{"formula": "N3 Ta1 Ti2", "sg": "Immm", "case": "(130) slab", "xc": "r2SCAN", "surface formation energy [J/m2]": 1.40}
{"formula": "hexagonal ZrO", "xc": "r2SCAN", "formation energy from the elements [eV per atom]": -2.90}
{"formula": "Ca3 Cd1 O16 Te4", "sg": "P2", "case": "neutral O vacancy (V_{O})", "xc": "r2SCAN", "vacancy-induced Δμ_tot [Bohr magnetons]": 0.00}
{"formula": "CoScTe", "sg": "F-43m", "case": "(100) surface, no spin", "xc": "r2SCAN", "surface formation energy [J/m2]": 1.47}
{"formula": "Zr2TeO6", "sg": "P21/c", "xc": "HSEsol", "magnetic moment per atom [μ_B/atom]": 0.00}
{"formula": "Hf1 I4", "sg": "C2/c", "case": "Te-on-I substitution (Te_{I})", "xc": "r²SCAN+rVV10, against HSE06's band edges", "depth of the deepest CTL from the closest band edge [eV]": 1.25, "donor ionisation energy (E_C − E_D) [eV]": 2.16, "depth of the impurity acceptor level above the top of the valence band [eV]": 1.25}
{"formula": "B1 Ge15 Nb32", "sg": "Cm", "xc": "r2SCAN", "magnetic moment per atom [μ_B/atom]": 0.00}
{"formula": "Co8 Fe1", "sg": "P-31m", "xc": "r2SCAN", "V/N [A^3/atom]": 10.9}
{"formula": "PaAlC2", "sg": "P3m1", "case": "(20-21) surface", "xc": "r2SCAN", "surface formation energy [J/m2]": 1.19}
{"formula": "La3 Ni8 P8", "sg": "P4/mmm", "xc": "r2SCAN", "V/N [A^3/atom]": 16.1}
{"formula": "Ag1 Ba3 Cd1 F3 S3", "sg": "Pmm2", "case": "(001) slab", "xc": "r2SCAN", "surface formation energy [J/m2]": 0.51}
{"formula": "LiNbO3-type ZnGeO3", "sg": "R3c", "xc": "r2SCAN", "V/N [A^3/atom]": 9.5}
{"formula": "BaGa4O7", "sg": "P63/m", "xc": "r2SCAN", "bulk modulus B [GPa]": 150}
{"formula": "C2 Ta1 V1", "sg": "I4₁/amd", "xc": "r2SCAN", "calculated density [g/cc]": 10.38, "formation energy ΔE_cp relative to the most competing phases [meV atom⁻¹]": 66, "cohesive energy (E_coh) [eV per atom]": 7.54, "DOS at E_F [per eV per atom]": 0.40}
{"formula": "Ga1 Gd1 O3", "sg": "Pnma", "xc": "r2SCAN", "lowest optical phonon frequency at Γ [cm-1]": 90}
{"formula": "TiWO5", "sg": "Cc", "case": "(110) surface", "xc": "r2SCAN", "surface formation energy [J/m2]": 0.48}